* CHA-framework SiO₂ (0 Ge, Ag sited at Ga): r2SCAN-D4 binding energy E<sub>b</sub> of adsorbed CO 104 kJ mol⁻¹, binding energy E<sub>b</sub> of adsorbed CO<sub>2</sub> 41.2 kJ mol⁻¹, mass density (ρ) 1.82 g/cm3, D<sub>f</sub> 3.0 Å